DFT results

Within r2SCAN, monoclinic VO(AsO4) in P21/c, No. 14 is found to have an enthalpy of formation of -1.86 eV per atom.
orthorhombic K3FeO4 in Pnma, No. 62 was studied in r2SCAN+U, where its electron density-of-states effective mass equals 9.7 m_0, its CB effective density of states at 300 K equals 7.6e+20 cm⁻³, its gap to the next-higher conduction band in the same spin channel equals 0.00 eV, its spin splitting between the conduction band edges equals 1.22 eV, its mh equals 2.9 m_0 and its hole DOS mass mdh equals 2.9 m_0.
triclinic BaNiP2O7 in P-1, No. 2 was studied in r2SCAN+U, where its bulk modulus K equals 63 GPa.
Within r2SCAN, rhombohedral Ba2SrZn3F12 in R-3m, No. 166 is found to have an electron band mass of 0.52 m_0.